| compound | symmetry | case | theory | remark | result |
|---|---|---|---|---|---|
| InGaZnO4 (amorphous, low density, 5.53 g/cm³) | - | O atom (bonded to 2 Ga and 1 Zn; 3.74 Å from the defect) at interstitial H (charge +1; as a hydroxyl; nearest metals Ga at 2.3 Å, Zn at 2.6 Å, Zn at 2.9 Å, Zn at 3.6 Å and Zn at 3.6 Å) | HSE06 on r2SCAN geometries | such values missed their lab check; a learned potential made the glass; includes a lasting rearrangement of the glass | quadrupole coupling C_Q of ¹⁷O 6.01 MHz |
| SiH2(NEt2)2 adsorbed on fluorinated monoclinic HfO2(-111), with 18.3 F per nm² | - | molecularly adsorbed at 0.57 per nm² | r2SCAN+rVV10 | not checked against measurements; the surface is metastable, as it has a lower form; a bond of the surface opens | adsorption energy (negative if bound) -1.24 eV |
| pristine Ir(111) | - | C atom (bonded to 3 H and N; one of 8 alike) of intact adsorbed Ti(NMe2)4, adsorbed at a surface density of 0.98 × 10¹⁴ per cm² | RPBE ΔSCF on r2SCAN+rVV10 geometries | its lab check passed, but had no case like this | core-level C 1s binding energy (from the Fermi level, calibrated to one measured line) 285.20 eV |
| Zn and Hf co-doped wurtzite GaN (16.7% and 16.7% of cation sites, respectively) | - | (0001) film, equibiaxial strain +2%, one SQS realization, cell contents Ga32Zn8Hf8N48 | r2SCAN+rVV10 | this method missed its lab check | optical permittivity perpendicular to c 6.01; optical permittivity along c 6.14 |
| cyclo[C(CCH2)CHCHCHCH]* → cyclo[C(CCH)CHCHCHCH]* + H* on Al/Ir-terminated IrAl(110) | - | - | harmonic transition-state theory on RPBE//rev-vdW-DF2 | - | log10 of the forward rate constant in s⁻¹ (200 °C) 5.9; log10 of the forward rate constant in s⁻¹ (300 °C) 7.1; log10 of the forward rate constant in s⁻¹ (400 °C) 8.0; log10 of the backward rate constant in s⁻¹ (300 °C, per site at unit coverages) 3.5; log10 of the reaction probability per collision from the gas (300 °C) -2.0 |
| Sc-doped polar orthorhombic ZrO2 (Pca2₁) with Sc on 6.25% of cation sites and charge-compensating vacancies on 1.56% of O sites | - | biaxially strained (-2%) (001) film, one Zr30Sc2O63 special quasi-random supercell, monodomain state, direction 1 the long axis and direction 3 the polar axis, with P measured from fluorite | r2SCAN | not checked against measurements | elastic constant C11 415 GPa; elastic constant C22 389 GPa; elastic constant C33 411 GPa; elastic constant C23 148 GPa; elastic constant C13 130 GPa; elastic constant C12 188 GPa |
| diamond-cubic germanium | Fd-3m, cubic | V_{Ge}, spin state with total moment 2 μB for defect charge -2 and 1 μB for defect charge -3 | HSE06 | the spin is unsure; such values missed their lab check | emission width at 0 K (electron capture at charge -2) 0.07 eV; emission width at 0 K (hole capture at charge -3) 0.05 eV |
| an O vacancy in amorphous Ga-Zn oxide (Ga:Zn = 1:1) | - | mean over 4 sites with 1 Ga + 2 Zn around the O site | HSE06 | a learned potential made the glass; not checked against measurements | lowest single-hop barrier (charge +2, the vacancy moves) 0.73 eV |
| gas-phase reaction SnH3(OSiMe3) → SnH3 + OSiMe3 | - | - | PBE0-D3(BJ) | not checked against measurements | bond dissociation enthalpy at 298 K 378.6 kJ/mol; reaction entropy at 298 K and 1 bar 155 J/(mol K) |
| Σ17 (334)/[1-10] symmetric tilt GB in a bcc Fe bicrystal | - | - | r2SCAN | r2SCAN probably overstates its magnetism | radius of the largest interstitial hole, to the nearest nucleus 1.94 Å |
| gas-phase ligand exchange Rh(CH2CHCHCH2)Cp + AlCl3 → Rh(CH2CHCHCH2)Cl + AlCpCl2 | - | - | ωB97X-D3(BJ) | - | Rh-C distance (reacting bond in the first reactant) 2.20 Å; Rh-C Mayer bond order (reacting bond in the first reactant) 1.89; Hirshfeld charge on the Rh in the first reactant 0.34 e; Al-Cl distance (reacting bond in the second reactant) 2.07 Å; Al-Cl Mayer bond order (reacting bond in the second reactant) 1.27; Hirshfeld charge on the Al in the second reactant 0.54 e |
| α-quartz SiO2(0001) with 9.7 F per nm² | - | recoil ejection of O from the surface, O bonded to 2 Si atoms of the slab and 1.87 Å lower than the highest atom, initial velocity along the outward normal, 1.44 nm² supercell, T = 0 K | PBEsol on r2SCAN geometries | not checked against measurements | frozen-atom removal energy (to take neutral O far away with every atom frozen) 9.66 eV |